First-principles data

Chevrel-phase Mo6SmS8, (11-20) face, a half-occupied layer of S termination above a half-occupied layer of S and Mo | r2SCAN | E_surf: 0.59 J m-2
ScAgBaSe3 (P21/m), potassium-on-barium substitution, in the growth that favours it most | r2SCAN+rVV10 with HSE06 band edges | E_form (EF at midgap): -0.25 eV
BaMo4O8(PO4)2 (I-42m) | r2SCAN | ΔHf: -2.38 eV/atom
Rb2Sb2Se3S (P1), tin-on-antimony substitution, site 1a at 0.73 0.26 0.47 | r2SCAN+rVV10 with HSE06 band edges | (0/-1) CTL above the VBM: 1.04 eV | (0/-1) CTL below the CBM: 1.10 eV